crystal	symmetry	system	method	remark	result
the gas-phase dissociation TiCl2(NH2)2 → TiCl2(NH2) + NH2	-	-	PBE0-D3(BJ)//ωB97X-D3(BJ)	not checked against measurements	BDE(0 K) 3.33 eV
V at the coincidence interface of Cu(111) with β-Si3N4(0001)	-	one solute atom per 0.50 nm², matched at 9:1 surface cells, rotated by 0°, Si3N4 strained by -0.3% and -0.3%	r²SCAN	this method missed its lab check; an idealized interface, with no sites tried inside the Si3N4; the fracture surfaces are metastable; the conductor would break within itself first; includes a transfer of charge that parted faces wouldn't have	Rice-Wang change in work of separation per solute atom, solute on the Si3N4 fracture surface (negative if embrittling) -0.86 eV; solute-induced change in the work of separation per unit area, with the solute left on the Si3N4 fracture surface -0.28 J m-2
SiH3N(CH3)2 on the Si/Ti-terminated C54 TiSi2(131) surface (a < b < c setting)	-	-	optB88-vdW//rev-vdW-DF2	the same calculation in rev-vdW-DF2 missed its lab check on binding energies; some starts fell apart, so it may be short-lived	adsorption Gibbs free energy ΔG_ads(T, p) at T = 200 °C and p = 10 Pa, harmonic approximation -0.39 eV; adsorption Gibbs free energy ΔG_ads(T, p) at T = 300 °C and p = 10 Pa, harmonic approximation -0.10 eV; adsorption Gibbs free energy ΔG_ads(T, p) at T = 400 °C and p = 10 Pa, harmonic approximation 0.18 eV
A-La2O3	-	tin incorporated on the lanthanum sublattice (SnLa), charge -1, atom: O with 5 La at 2.41 to 2.85 Å, 3.1 Å from the defect	HSE06 ΔSCF on r2SCAN geometries	such values missed their lab check	O 1s core-level shift relative to the same site in the perfect crystal -0.38 eV; ΔEB(O 1s) relative to the perfect-crystal O site average -0.64 eV
O + Co system (two neutral atoms in free space)	-	lowest electronic state found, positive if the Co end is positive	scalar-relativistic r2SCAN	-	dipole moment function μ(R) at R = 0.125 Å -0.95 D; dipole moment function μ(R) at R = 0.15 Å 0.08 D; dipole moment function μ(R) at R = 0.2 Å 1.23 D; dipole moment function μ(R) at R = 0.25 Å 1.15 D; dipole moment function μ(R) at R = 0.3 Å 0.67 D; dipole moment function μ(R) at R = 0.35 Å 0.01 D
ZnTe	-	silver incorporated on the zinc sublattice (AgZn)	HSE	-	dNN(Ag–Te) at q = 0 2.68 Å; off-centre displacement of the Ag atom at charge 0 0.02 Å; dNN(Ag–Te) at q = -1 2.68 Å; off-centre displacement of the Ag atom at charge -1 0.03 Å
gaseous C7F8	-	name: octafluorotoluene	r2SCAN-D4//ωB97X-D3(BJ)	not checked against measurements	negative-ion vertical detachment energy 1.97 eV
gas-phase dissociative electron attachment e⁻ + HfEtCl → HfEt⁻ + Cl	-	-	PBE0-D3(BJ)//ωB97X-D3(BJ)	not checked against measurements; the spin-orbit correction may lower a closed shell slightly too much	thermochemical onset at 0 K 5.01 eV
surface reaction CH3F* → CH3* + F* on the Si-terminated MnP-type RhSi(011) surface (axes b < a < c)	-	-	harmonic transition-state theory on RPBE//rev-vdW-DF2	a structure isn't fully relaxed	log10 of the forward rate constant in s⁻¹ at 200 °C 7.0; log10 of the forward rate constant in s⁻¹ at 300 °C 8.0; log10 of the forward rate constant in s⁻¹ at 400 °C 8.7; common logarithm of the rate constant of the back reaction in s⁻¹ per site, at 300 °C and unit coverages -14.1; log₁₀ of the surface reaction probability per collision from the gas phase at 300 °C -7.6
SiH3(NMe2) adsorbed on aminated monoclinic HfO2(001), with 3.8 bridging NH2 and 3.8 bridging OH per nm²	-	coverage 0.95 per nm², intact	RPBE-D3//r2SCAN+rVV10	not checked against measurements; the surface is metastable, as it has a lower form	electronic adsorption energy ΔE_ads, exothermic negative -0.54 eV
amorphous InGaZnO4	-	In atom (bonded to 6 O; to 5 O without the defect; 3.93 Å from the defect) at interstitial H (charge -1; as H on metal; nearest metals Ga at 1.6 Å, In at 2.1 Å, In at 2.7 Å, Zn at 3.3 Å and In at 3.4 Å)	r²SCAN	not checked against measurements; a learned potential made the glass; usually not the lowest form at this charge; without the cell's charged background, about 0.2 eV higher per unit of positive charge; with the core hole its sign may differ	initial-state contribution to the In 1s binding energy shift from the average over In atoms in the defect-free film -0.20 eV; initial-state indium 1s core-electron binding energy minus that of the same atom without the defect 0.02 eV
bare (0001) surface of α-Al2O3	-	C atom (bonded to 2 H, C and Zn, and to Al of the surface; C-C 1.54 Å, C-Zn 2.18 Å, C-surface Al 2.13 Å) of intact adsorbed ZnEt2, coverage 0.73 per nm²	r2SCAN+rVV10	at best metastable, as a reacted form is lower	min. C-H bond distance 1.10 Å; longest C–H bond length 1.11 Å; z coordinate relative to the highest non-hydrogen atom of the slab without adsorbate 2.5 Å
the gas-phase reaction MgCl(OH) → MgCl + OH	-	-	a collision-limit estimate on ωB97M-V//PBE0-D3(BJ)	not checked against measurements	log10 k∞ (s⁻¹), upper bound, 200 °C -33.2; log10 k∞ (s⁻¹), upper bound, 300 °C -24.5; log10 k∞ (s⁻¹), upper bound, 400 °C -18.4
Hf0.5Zr0.5O2 in the polar orthorhombic Pca2_1 phase	-	(011) film at +3% biaxial strain, one quasi-random Hf16Zr16O64 cell	r2SCAN+rVV10	not checked against measurements	lattice parameter a 5.408 Å; lattice parameter b 5.053 Å; cell parameter c 5.096 Å
amorphous oxide with a metal composition of In:Ga:Zn = 10:1:1	-	O atom (bonded to 4 In; 3.37 Å from the defect) at interstitial H (charge -1; as a hydroxyl; nearest metals In at 2.5 Å, In at 2.8 Å, In at 2.8 Å, Ga at 2.8 Å and Zn at 2.9 Å)	r²SCAN	such values missed their lab check; a learned potential made the glass; it may ionize in a larger cell; metals trap two of the electrons, and in HSE06 such forms are almost never as stable as charge +1; includes a lasting rearrangement of the glass	¹⁷O NMR quadrupolar coupling parameter C_Q 3.08 MHz; EFG asymmetry parameter η 0.64
SiFI2/PtSi(011), Si-terminated, axes b < a < c	-	-	rev-vdW-DF2	this method missed its lab check	energy of formation from HF(g), SiH4(g), HI(g) and H2(g) -3.77 eV
Fe + Lu system (two neutral atoms in free space)	-	lowest electronic state found, spin-unrestricted	scalar-relativistic r2SCAN	-	total spin squared ⟨S²⟩ at an interatomic distance of 0.3 Å 3.76; total spin squared ⟨S²⟩ at an interatomic distance of 0.35 Å 3.76; total spin squared ⟨S²⟩ at an interatomic distance of 0.4 Å 3.75; total spin squared ⟨S²⟩ at an interatomic distance of 0.45 Å 0.77; total spin squared ⟨S²⟩ at an interatomic distance of 0.5 Å 0.76; total spin squared ⟨S²⟩ at an interatomic distance of 0.6 Å 0.75
gas-phase dissociative ionization e⁻ + NiPr → iPr + N⁺ + 2 e⁻	-	parent molecule: isopropylnitrene	r2SCAN-D4//ωB97X-D3(BJ)	not checked against measurements	thermochemical onset at 0 K 17.81 eV
Ir	Fm-3m	A-type step on the (111) surface, unreconstructed, one layer high, from the vicinal (223) surface with terraces 11.0 Å wide, for the Ir atom with 10 neighbours within 3.25 Å	GGA-PBEsol	-	atomic shift from the bulk-truncated position perpendicular to the vicinal plane (positive toward the vacuum) 0.05 Å; average bond length change relative to bulk 0.0 %; centre of gravity of the occupied d states referenced to the Fermi energy -3.29 eV
gaseous Mg(NH2)2	-	name: diamidomagnesium	ωB97M-V//ωB97X-D3(BJ)	not checked against measurements	vertical IE 8.79 eV; adiabatic ionisation energy 8.56 eV; adiabatic electron affinity 0.04 eV; negative-ion vertical detachment energy 0.57 eV
otherwise hydrogen-terminated Ge(110) surface	-	reaction SiH2Cl* → SiH* + HCl(g) (elimination from an adsorbed fragment; the group's Cl leaves with one of its own H atoms) at two bonded surface atoms (Ge-SiH2Cl and Ge-H), 1.36 nm² cell	transition-state theory on r2SCAN+rVV10	not checked against measurements; the products lie above the transition state	log10 k (k in s⁻¹) at 300 °C -8.9; log10 k (k in s⁻¹) at 400 °C -5.6; log10 k (k in s⁻¹) at 500 °C -3.2
(001)-oriented monoclinic HfO2 between (001)-oriented Ti3AlC electrodes	-	Al atom (bonded to 12 Ti at 2.82 to 3.06 Å; 4.1 Å into the electrode from the electrode's outer plane) in a stack	r2SCAN ΔSCF	atoms' shifts narrowly missed their lab check; one small model of the interface; the stack's own moments are left out; the frozen core made Al's shifts 12% off in test molecules	EB(Al 2p) − mean EB(Al 2p, electrode interior) 0.07 eV
SiC	F-43m	substitutional Al on the C sublattice at an anti-phase boundary on (110), after sliding sideways from the ideal structure, charge -1	r²SCAN	-	distance between aluminum and its closest atom, for Al on the site nearest the fault plane 1.875 Å; nearest-neighbor distance of Al far from the fault 2.181 Å
gas-phase electron-impact dissociative ionization AcOH + e⁻ → H⁺ + OAc + 2e⁻	-	parent molecule: acetic acid	r2SCAN-D4//ωB97X-D3(BJ)	-	thermochemical onset at 0 K 17.85 eV
β-Si3N4(0001) (6.0 NH2/nm², 6.0 NH/nm²)	-	surface N atom (bonded to H and Si, and to B of the adsorbate; donating an H bond to N; level with the adsorbate-free surface's top heavy atom) beside the adsorbed product of the step N-BCl2* + NH3 → N-BCl(NH2)* + HCl (earlier: BCl3 binds at N-H and loses Cl as HCl), coverage 0.67 per nm²	HSE06 ΔSCF on r2SCAN+rVV10 geometries	its lab check passed, but had no case like this; the product may have lower forms	N 1s core ionization energy (relative to the vacuum level of the surface with no adsorbate, calibrated using one experimental peak) 401.52 eV; XPS chemical shift of N 1s from the substrate component 1.08 eV
silanol-terminated SiO2 (α-cristobalite, (101) face) with 4.9 single ≡Si–OH sites per nm²	-	O atom (in C4H11OSi; bonded to C and Si; accepting 2 H bonds from O) of the adsorbed product of the step O-H* + SiMe3(OEt) → O-SiMe2(OEt)* + CH4, coverage 0.61 per nm²	HSE06 ΔSCF on r2SCAN+rVV10 geometries	not checked against measurements; the product may have lower forms	core-level O 1s binding-energy shift (relative to O bonded to C and Si in gaseous SiMe3(OEt)) 1.00 eV
gaseous AlC6Cl2H11O in the saturated vapor over solid Al2(C6H11O)2Cl4 (C6H11O has SMILES [O-]C1CCCCC1)	-	molecular crystal, space group P-1, 1 formula unit per primitive cell	rev-vdW-DF2	this method missed its lab check on differences between like compounds; melting and decomposition are ignored; this method overstates metal-organics' vapor pressures, on average over tenfold; this functional's sublimation energies depend on the pseudopotentials	mole fraction at T(P_vap = 1 Torr) 5.2e-10
W/o-ZrO2/W stack in short circuit ((001)-oriented Pca2_1 film, (110)-oriented metal)	-	6 cation planes thick, bcc W strained to fit the film, abrupt single-domain model, polarization counted from cubic fluorite	LDA on r2SCAN+rVV10 geometries	the same calculation in HSE06 missed its lab check; the film is so thin that its interfaces distort its middle	EC − EF at the interface that the polarisation points away from 1.28 eV; electron barrier Φe at the interface with positive bound polarization charge 1.41 eV; p-type Schottky barrier with polarisation pointing away from the interface 2.57 eV; hole barrier height for polarization directed toward the interface 2.44 eV
gas-phase dissociative electron attachment e⁻ + Mo(OMe) → Mo⁻ + OCH3	-	-	ωB97M-V//ωB97X-D3(BJ)	not checked against measurements	thermochemical onset at 0 K 2.39 eV
amorphous oxide of In and Ga in the atomic ratio 2:1	-	O atom (neighbours Ga at 1.92 Å (which has 4 O), Ga at 2.02 Å (4 O), In at 2.32 Å (6 O), In at 2.41 Å (7 O); 2.63 Å from the defect) at an O vacancy holding one H (charge +1; as H on metal; the missing O was bonded to 1 In and 2 Ga; nearest metals Ga at 2.1 Å, Ga at 2.5 Å, In at 3.1 Å, Ga at 3.2 Å and Ga at 3.6 Å)	HSE06 ΔSCF on r2SCAN geometries	not checked against measurements; a learned potential made the glass; without the cell's charged background, about 0.2 eV higher per unit of positive charge	XPS chemical shift ΔEb of the O 1s level relative to its mean in the defect-free film 0.14 eV
the gas-phase dissociative electron attachment e⁻ + Cu(NMe2) → Cu + NMe2⁻	-	-	PBE0-D3(BJ)//ωB97X-D3(BJ)	not checked against measurements	thermochemical onset at 0 K 1.30 eV
wurtzite AlN alloyed with Ca and Hf at 16.7% and 16.7% of the cation sites, respectively	-	(0001) film at -1% biaxial strain, one quasi-random Al32Ca8Hf8N48 cell, single domain	r2SCAN+rVV10	not checked against measurements	C11 280 GPa; C12 138 GPa; C13 120 GPa; C33 244 GPa; C44 76 GPa